First-principles data

With ωB97M-V/SMD//B3LYP-D4 with 12 explicit outer waters, we obtain for the aqueous equilibrium [Ti(OH)4(H2O)2] + H2NSO3⁻ + H⁺ ⇌ [Ti(H2NSO3)(OH)3(H2O)2] + H2O (ligand, in any protonation state: sulfamate) (remark: not checked against measurements, and ωB97M-V/SMD's mean absolute error on binding constants is 1.8 log units) a log_10 K (25 °C) of 6.9 and a standard-state reaction Gibbs free energy (25 °C) of -39.6 kJ mol⁻¹.
With HSE06-D3(BJ)//r²SCAN+rVV10, we obtain for the reaction [C4H9O3P]H* + Hf(NEtMe)4 → [C4H9O3P]Hf(NEtMe)3* + HNEtMe (Hf(NEtMe)4 = tetrakis(ethylmethylamido)hafnium) at a full inhibitor layer of butylphosphonic acid (bound by BuPO3H2 + OH* → PC4H10O3* + H2O; 3.3 per nm²), less one molecule per cell, on a-HfO<sub>2</sub> (6.7 OH/nm²) (A = 1.19 nm² per cell) (remark: not checked against measurements; one patch of a glass that a learned potential made; other bonds change too; the separated products may be too high) a net reaction energy with reactants and products at infinite separation of -1.39 eV.
With RPBE//rev-vdW-DF2, we obtain for SiCl<sub>2</sub>I<sub>2</sub> on Si-terminated NbSi<sub>2</sub>(10-12) (remark: the same calculation in rev-vdW-DF2 missed its lab check) a ΔE<sub>ads</sub> (negative for stable adsorption) of 0.33 eV and an E<sub>f</sub> (vs. HCl(g), SiH<sub>4</sub>(g), HI(g), H<sub>2</sub>(g)) of -2.17 eV.
With r²SCAN, we obtain for an interstitial O<sub>2</sub> in amorphous InGaZnO_x (In:Ga:Zn = 2:1:1) (site adjoining a void, optimized at q = 0 to O<sub>2</sub> of spin multiplicity 3, one O with no M–O bond, the other with a 2.49 Å bond to Zn, ε<sub>F</sub> at the CBM, chemical potential set by O<sub>2</sub> gas) (remark: a learned potential made the glass; not checked against measurements, and a related check on crystals missed; without dispersion; one site in one model) a defect formation energy E^f[X^q] for q = 0 of 0.80 eV, a defect formation energy E^f[X^q] for q = -1 of 0.44 eV and a defect formation energy E^f[X^q] for q = -2 of 0.41 eV.
With ωB97M-V//ωB97X-D3(BJ), we obtain for the gas-phase dissociative electron attachment e⁻ + HfF2Cl → HfFCl + F⁻ (remark: not checked against measurements) a 0 K thermochemical threshold energy of 3.34 eV.
With ωB97M-V without VV10//ωB97X-D3(BJ), we obtain for gaseous HfClBr2 (name: dibromochlorohafnium) a permanent dipole moment (PDM) of 0.09 D.
Calculations on an N atom (bonded to H and 2 C, and to Ti of the surface) of intact adsorbed HNMe2 on TiSi<sub>2</sub>(001) (Strukturbericht C54, clean surface) (θ = 0.64 nm⁻²) with r²SCAN ΔSCF on r²SCAN+rVV10 geometries (remark: its lab check passed, but had no case like this; the thin slab distorts; the surface is metastable, as it has a lower form) yield a N 1s binding energy (referenced to the Fermi level, calibrated to one measured line) of 400.66 eV.
Calculations on a neutral F atom interacting with a neutral S atom in vacuum (ΔE = E<sub>pair</sub> − ΣE_atom, lowest electronic state identified) with scalar-relativistic r²SCAN (remark: not checked against measurements) yield an interaction energy at a separation of 0.35 Å of 952.1 eV, an interaction energy at a separation of 0.4 Å of 683.4 eV, an interaction energy at a separation of 0.45 Å of 509.5 eV, an interaction energy at a separation of 0.5 Å of 392.3 eV, an interaction energy at a separation of 0.6 Å of 237.7 eV and an interaction energy at a separation of 0.7 Å of 132.4 eV.
With r²SCAN, we obtain for an O atom (bonded to 4 In at 2.13 to 2.40 Å) in a-InGaO (In:Ga = 3:1) (quenched, defect-free, sample ID 3) (remark: such values missed their lab check; a learned potential made the glass) a ¹⁷O NMR quadrupolar coupling parameter C_Q of -1.90 MHz and a η<sub>Q</sub> of 0.81.
With r²SCAN-D4//ωB97X-D3(BJ), we obtain for the gas-phase dissociation Al(vinyl)Cl → AlCl + C2H3 (remark: not checked against measurements) a BDE at 0 K of 1.91 eV.
With RPBE, we obtain for a single Ni vacancy on Al-terminated NiAl(100) (CsCl type) (ideal surface with the energetically preferred termination) (remark: not checked against measurements; this ideal face wouldn't be stable in equilibrium) an effective formation energy for the stoichiometric composition of the bulk at 300 °C, relative to that bulk of 0.33 eV.
With harmonic transition-state theory on rev-vdW-DF2, we obtain for the reaction Ir(C2H4)2(Cp)* + H* → Ir(C2H4)2* + CpH* on Si-terminated IrSi(011) (axes b < a < c) (remark: this method missed its lab check on barriers; an adsorbed state has a lower form, perhaps behind a barrier; the path may rise further; only an estimate, as no saddle converged) a log10(k<sub>f</sub>/s⁻¹) at 200 °C, per site at unit coverages of 1.8, a log10(k<sub>f</sub>/s⁻¹) at 300 °C, per site at unit coverages of 3.9 and a log10(k<sub>f</sub>/s⁻¹) at 400 °C, per site at unit coverages of 5.4.
Calculations on aqueous [NbO2(OH)3]²⁻ (distorted trigonal bipyramidal, singlet) with ωB97M-V/SMD//B3LYP-D4 with no outer waters yield an IAO partial charge of Nb of 1.75 e, an average net charge per OH⁻ ligand from IAO population analysis of -0.61 e, a mean IAO partial charge per oxo oxygen of -0.96 e and a most positive IAO partial charge among the hydrogen atoms of 0.375 e.
With HSE06-D3(BJ)//r²SCAN+rVV10, we obtain for the reaction SiCl2(g) + Cl* → SiCl3* (insertion in a surface bond) at a surface Si atom on Si(110) surface with Cl termination (A = 1.25 nm² per surface cell) (remark: not checked against measurements; includes the strain of a crowded layer) an activation energy from the adsorbed state of 1.25 eV, a ΔE‡ measured from the infinitely separated reactants of 0.81 eV, a reverse activation barrier E<sub>a</sub>(rev) of 1.74 eV and an overall barrier height, largest energy difference between any state and a later, higher one of 1.25 eV.
With LAK + Boltzmann transport with a constant relaxation time, we obtain for InAu<sub>2</sub>Zr<sub>2</sub> [P4/mbm, tetragonal] (DFT-r2SCAN optimised crystal structure) (remark: the same calculation in r2SCAN missed its lab check on Hall coefficients for a constant mean free path; a component's sign depends on the scattering that is assumed; so anisotropic that a polycrystal's value can lie far from the mean) an ordinary Hall coefficient for B ∥ a and ω<sub>cτ</sub> ≪ 1 at 295 K (R<sub>H</sub> < 0 for electrons) of -0.819 ×10⁻¹⁰ m³/C, a low-field ordinary Hall coeff. (295 K, B ∥ c, n-type negative) of -9.42 ×10⁻¹⁰ m³/C and a direction-averaged ordinary low-field Hall coefficient R<sub>H</sub> at 295 K (negative for electrons) of -3.69 ×10⁻¹⁰ m³/C.
With GGA-PBEsol, we obtain for Sn<sub>4</sub>Sr [Cmcm, orthorhombic] (r2SCAN-relaxed structure, a < c < b) a specific Sharvin conductance, (001) plane of 0.490 ×10¹⁵ S/m², a specific Sharvin conductance, (100) plane of 0.619 ×10¹⁵ S/m², a specific Sharvin conductance, (010) plane of 0.483 ×10¹⁵ S/m², a specific Sharvin conductance, (110) plane of 0.610 ×10¹⁵ S/m², a specific Sharvin conductance, (101) plane of 0.586 ×10¹⁵ S/m² and a specific Sharvin conductance, (011) plane of 0.481 ×10¹⁵ S/m².
Calculations on a C atom (bonded to 2 H, N and C; one of 3 alike) of gaseous triethylamine (NEt3) (isolated gas-phase molecule) with r²SCAN ΔSCF on r²SCAN+rVV10 geometries yield a C 1s core ionization energy (vacuum-level reference, calibrated using one measured peak) of 291.05 eV, an E<sub>B</sub>(C 1s) − E<sub>B</sub>(C 1s of C bonded to 4 H in gas-phase CH<sub>4</sub>) of 0.21 eV, an initial-state C 1s chemical shift referenced to C bonded to 4 H atoms in the free CH<sub>4</sub> molecule of 1.09 eV and a final-state contribution to the C 1s core-level shift relative to C bonded to 4 H in gas-phase CH<sub>4</sub> of -0.88 eV.
Calculations on a Zr atom (in C9H17N2O3Zr; bonded to 2 N and 5 C, and to O of the surface) of the adsorbed product of the step O-Zr(C5H5)(NMe2)2* + O3 → O-Zr(C5H5)(NMe2)(NMeCH2-OOOH)* (earlier: ZrCp(NMe2)3 binds at O-H and loses NMe2 as HNMe2) on α-cristobalite SiO2(101) with 4.9 single silanols per nm² (coverage 0.61 per nm²) with r²SCAN ΔSCF on r²SCAN+rVV10 geometries (remark: its lab check passed, but had no case like this; its calibration, in a metal, may not carry over; the product may have lower forms; less sure for a transition metal in a compound) yield a binding energy E<sub>b</sub> of the zirconium 3d5/2 level with respect to the vacuum level of the surface without adsorbates (calibrated to one measured line) of 186.81 eV.
Calculations on an O vacancy near the (11-20)-oriented 4H-SiC/SiO<sub>2</sub> interface (layer: amorphous SiO<sub>2</sub>, distance from interface 1: 0.6 Å, bonded atoms: 2 Si) with r²SCAN (remark: one site in one model; one charge is only metastable; the same calculation in HSE06 missed its lab check) yield a +2/+1 trap level above the valence band edge of 4H-SiC of -0.57 eV and a +1/0 trap level above the valence band edge of 4H-SiC of -0.09 eV.
With r²SCAN+rVV10, we obtain for a Si DB backed by three Si atoms near the Si(001)/Al<sub>2</sub>O<sub>3</sub> interface (0.9 Å into the Si from interface 1, the upper (001) face of Si against Al2O3, total charge 0, reaction: Si-H + H′2 → Si-H′ + HH′) (remark: one path at one site in one model; more than one step, with one saddle converged; the same calculation in HSE06 missed its lab check) a ΔE<sub>TS</sub> relative to a lone neutral passivated DB and H<sub>2</sub> gas of 1.81 eV.
Calculations on the Ta(NH<sub>2</sub>) + NH<sub>2</sub> dissociation channel of the isolated Ta(NH<sub>2</sub>)<sub>2</sub> molecule with ωB97M-V//ωB97X-D3(BJ) (remark: not checked against measurements) yield a BDE at 0 K of 4.38 eV.
With ωB97M-V//ωB97X-D3(BJ), we obtain for the gas-phase ligand exchange Ir(MeCp)(cod) + Al(CH3)3 → Ir(CH3)(cod) + Al(MeCp)(CH3)2 (cod: 1,5-cyclooctadiene) (remark: not checked against measurements; the saddle lies below the separated products; part of the path wasn't followed, so the barrier may be higher) a ΔH‡ (298 K, singlet path, vs. separated reactants) of 42.9 kJ mol⁻¹.
Calculations on h-BN-like Ga<sub>0.75</sub>Sc<sub>0.25</sub>N with 4.17% La substitution on the cation sublattice, layers constrained to be planar (σ = 0, single SQS configuration, Ga<sub>34</sub>Sc<sub>12</sub>La<sub>2</sub>N<sub>48</sub>) with r²SCAN+rVV10 yield a N effective coordination number of 3.8 and a mean bond length around N of 2.021 Å.
With r²SCAN+rVV10//rev-vdW-DF2, we obtain for atomic H adsorbed on Ru(10-15) precovered with 11.8 O per nm² (1.35 nm² cell) (remark: the same calculation in rev-vdW-DF2 missed its lab check on clean surfaces; the search may have missed a lower arrangement of the layer) a formation energy relative to H<sub>2</sub>(g) of -0.18 eV and an E<sub>ads</sub> − E<sub>ads</sub>(clean surface), positive if weaker of 0.58 eV.
Calculations on an O atom (bonded to 5 Zn; to 4 Zn without the defect; 3.82 Å from the defect) at an O vacancy (charge +2; the missing O was bonded to 4 Zn; nearest metals Zn at 2.4 Å, Zn at 2.5 Å, Zn at 2.5 Å, Zn at 2.6 Å and Zn at 2.8 Å) in a-InZnO (In:Zn = 1:3) with HSE06 on r²SCAN geometries (remark: such values missed their lab check; a learned potential made the glass) yield a ¹⁷O NMR quadrupolar coupling parameter C_Q of 2.23 MHz.
Calculations on scission of chemisorbed RuF₅ into adsorbed RuF₄ and adsorbed F on CsCl-type RuSi(110) with Ru/Si termination with optB88-vdW//rev-vdW-DF2 (remark: the same calculation in rev-vdW-DF2 missed its lab check) yield an activation barrier relative to the adsorbed reactant of 0.89 eV and an E<sub>TS</sub> − E(gas-phase reactant) of -3.78 eV.
Calculations on the reaction OH* + pyrrole → NC4H4* + H2O on a-Al<sub>2</sub>O<sub>3</sub> (7.2 OH/nm²) (A = 1.11 nm² per cell) with ωB97M-V//r²SCAN+rVV10 (remark: r2SCAN+rVV10 missed its lab check on barriers; includes a surface proton's move; one patch of a glass that a learned potential made; other bonds change too; the slab has a lower form) yield an activation barrier from the adsorbed state of 1.08 eV.
Calculations on WOI<sub>4</sub> adsorbed on the Si-terminated (112) surface of tetragonal WSi<sub>2</sub> with rev-vdW-DF2 (remark: the surface itself rearranges; some starts fell apart, so it may be short-lived) yield a ΔE<sub>ZPE</sub> upon adsorption of 0.01 eV, a q<sub>Bader</sub>(ads) of -1.37 e, an adsorption-induced work function change at a coverage of one adsorbate per 1.24 nm² of 0.42 eV and an upper end of the adsorbate's harmonic vibrational spectrum of 590 cm^-1.
With GGA-PBEsol, we obtain for the close-packed A-type ledge, whose riser is a square microfacet, on the (111) face (nitrogen termination) of titanium(III) nitride [Fm-3m, cubic] (vicinal (223), terrace width = 12.0 Å, step height = 1 layer, unreconstructed, minimum-energy edge termination (PBEsol, midpoint μ), CN_min = 3 (N), N deficit vs bulk + terraces = 0.33 atoms/period, site: N with CN = 5, r<sub>cut</sub> = 2.53 Å) an atomic shift from the bulk-truncated position perpendicular to the vicinal plane (positive toward the vacuum) of -0.12 Å and a mean bond strain with respect to the bulk crystal of -0.6 %.
Calculations on a free-standing (001) film of 6 cation layers cut from polar orthorhombic (Pca21) HfO2 (polar axis c, 1×2 cell, with 2 × (OH⁻ added on the positive face and H⁺ added on the negative face), doped with 1 La for Hf and 1 F for O per 52 Å² cell, dopants in the middle layers) with r²SCAN+rVV10 (remark: not checked against measurements) yield a closest La···F contact distance of 3.16 Å and an average change in bond vectors far from the dopants of 0.13 Å.
Calculations on a surface Al atom (bonded to 6 Ru and 3 Al, and to C and Ru of the adsorbate; level with the adsorbate-free surface's top heavy atom) beside intact adsorbed tricarbonyl(2,3-dimethylbutadiene)ruthenium on clean RuAl(110) surface (θ = 1.00 nm⁻²) with r²SCAN ΔSCF on r²SCAN+rVV10 geometries (remark: its lab check passed, but had no case like this; at best metastable, as a reacted form is lower) yield an Al 2p3/2 chemical shift referenced to the substrate's own Al 2p3/2 line of 0.45 eV, an initial-state part of BE(Al 2p3/2) − BE(substrate Al 2p3/2) of 0.52 eV and a final-state contribution to the Al 2p3/2 core-level shift relative to the substrate peak of -0.07 eV.
With r²SCAN-D4/SMD//B3LYP-D4, we obtain for the aqueous cleavage of the Si-Si bond of SiH3-SiH3 (a cluster model of silicon) by water (helped by H3PO4) (with 3 extra water molecules treated explicitly, 1 mol L⁻¹ etchant, direct pathway involving no adduct) (remark: this method missed its lab check) an overall free-energy barrier ΔG‡ (25 °C, largest climb from the reactants or any earlier minimum) of 138.4 kJ mol⁻¹ and a log10 of the pseudo-first-order Eyring rate constant per bond in s⁻¹ at 25 °C and 1 mol/L etchant of -11.5.